- Ba2ZnSb2 (Ibam): DFT (r2SCAN) electronic permittivity by r2SCAN 10.06
- Rb2S5 (P212121): DD-RSH-CAM with spin-orbit coupling theoretical band gap 3.77 eV
- TiAs (P63/mmc): r²SCAN, intrinsic part, bands filled at 300 K spin Hall conductivity in r2SCAN with the spin along its own flow 19 ħ/e S/cm, spin Hall conductivity in r2SCAN -235 ħ/e S/cm
- Sn2Sb2Se5 (P-3m1): hybrid DFT (HSE06) volume 28.5 Å³/atom
- monoclinic Ga2Se3: DFT (r2SCAN) density 4.95 g/cm³, energy above competing phases -21 meV/atom, cohesive energy 3.36 eV/atom; vs experiment: Ga2Se3 (phase not stated): cohesive energy = 3.37 eV per atom (heats of formation)
- CaAg2Zn3 (P6/mmm): DFT (r2SCAN) formation energy -0.24 eV/atom
- LiSrGa4 (P6/mmm): DFT (r2SCAN) density 5.06 g/cm³, energy above competing phases 30 meV/atom, cohesive energy 2.90 eV/atom, states at Fermi level 0.32 per eV per atom
- Cu3Sn (Cmcm): DFT (r2SCAN) spin polarisation of the current, negative for the minority spin 0.00 %, lowest plasma frequency of any direction 5.76 eV, highest plasma frequency of any direction 7.06 eV, resistivity times mean free path 11.8 10⁻¹⁶ Ω m², resistivity times mean free path, along the best axis 10.0 10⁻¹⁶ Ω m², resistivity times mean free path, along the worst axis 14.4 10⁻¹⁶ Ω m²
- Ag2ZnSiS4 (Pc): G0W0@r²SCAN (with r²SCAN's spin-orbit coupling added) theoretical least direct gap by G0W0 with spin-orbit coupling 3.19 eV, theoretical excess of the least direct gap over the band gap by G0W0 with spin-orbit coupling 0.10 eV
- MoO2 (Pnma): hybrid DFT (HSE06) theoretical least direct gap 1.76 eV, density 6.64 g/cm³, energy above competing phases -94 meV/atom; vs experiment: MoO2 (P21/c): density = 6470 kg/m³ (298 K)
- Sr5Ga6O14 (P21/c): hybrid DFT (HSE06) electronic permittivity 3.11, lowest optical vibration at Γ 41 cm⁻¹, highest vibration at Γ, with the longitudinal shift 769 cm⁻¹
- KLi2P (Pmmn): hybrid DFT (HSE06) net magnetic moment 0.00 μB/atom